First-principles data

We ran PBEsol ΔSCF on r²SCAN+rVV10 geometries on a surface Rh atom (bonded to 9 Rh, and to Ti of the adsorbate; 0.1 Å above the adsorbate-free surface's top heavy atom) beside the adsorbed product of the step TiCl4 → TiCl3* + Cl* on clean Rh(111) (surface concentration Γ = 1.01 nm⁻²) (remark: its lab check passed, but had no case like this; the product may have lower forms) and found that its Rh 3d5/2 core-electron binding energy (CEBE) from EF on a scale anchored to one measured line is 307.06 eV and its binding energy offset of the rhodium 3d5/2 photoemission peak from the substrate's own peak is -0.16 eV.